First-principles data

HfZr2O6 (space group C2)
functional: AM05
remark: doubtful
directionally averaged hole effective mass (harmonic mean): 2.143 mₑ

Pb3Zr2TiO9 (space group Amm2), under biaxial strain of -4.5% in the (100) plane, other dimensions fixed
functional: DFT (PBE)
remark: doubtful
directionally averaged hole effective mass (harmonic mean): 0.619 mₑ

HfSnO4 (space group Pmmm), lattice parameters set to HfTiO4 values
functional: LAK
directionally averaged hole effective mass (harmonic mean): 1.601 mₑ

NaMnAs (space group P4/nmm), +2.4% equibiaxial strain in (110)
functional: DFT (PBEsol)
remark: doubtful: the gap is so narrow that the bands may be inverted
directionally averaged hole effective mass (harmonic mean): 0.353 mₑ

low quartz (SiO2)
functional: DFT (PBE)
remark: doubtful
directionally averaged hole effective mass (harmonic mean): 3.356 mₑ

In2GaAlO6 (space group Cm)
functional: DFT (r2SCAN)
directionally averaged hole effective mass (harmonic mean): 2.268 mₑ

HfO2 (space group Pca21), +2% biaxial strain in the (001) plane
functional: DFT (PBEsol)
directionally averaged hole effective mass (harmonic mean): 1.877 mₑ
strain energy Es: 12.10 meV per atom
mean in-plane stress (negative in compression): 8.853 GPa

CaAl2HfO6 (space group I-42m)
functional: DFT (PBEsol)
directionally averaged hole effective mass (harmonic mean): 1.000 mₑ

lanarkite-type Pb2MoO5, +2% [010] uniaxial strain, lateral dimensions fixed
functional: DFT (PBE)
remark: doubtful
directionally averaged hole effective mass (harmonic mean): 2.778 mₑ

Li2GeO3 (space group Cmc21), under biaxial strain of +1% in the (010) plane, other dimensions fixed
functional: DFT (PBE)
remark: doubtful
directionally averaged hole effective mass (harmonic mean): 3.209 mₑ

Sr2HfTiO6 (space group Amm2), -1.5% equibiaxial strain in (001)
functional: DFT (r2SCAN)
remark: doubtful
directionally averaged hole effective mass (harmonic mean): 1.454 mₑ

Mg2GeSiN4 (space group Pc), +1.2% [100] uniaxial strain
functional: DFT (PBE)
directionally averaged hole effective mass (harmonic mean): 1.671 mₑ

InB7N8 (space group Cmm2), at 2 GPa
functional: DFT-LDA
remark: doubtful
directionally averaged hole effective mass (harmonic mean): 0.697 mₑ

Pb2ZrTiO6 (space group P4/mmm), at 7.5 GPa
functional: r2SCAN+rVV10
directionally averaged hole effective mass (harmonic mean): 0.441 mₑ

Li2Cu2NCl (space group Immm), under biaxial strain of +1.5% in the (010) plane, other dimensions fixed
functional: DFT (PBEsol)
remark: doubtful
directionally averaged hole effective mass (harmonic mean): 1.408 mₑ

HfGeO4 (space group P4/nbm)
functional: DFT (PBEsol)
remark: doubtful
directionally averaged hole effective mass (harmonic mean): 2.048 mₑ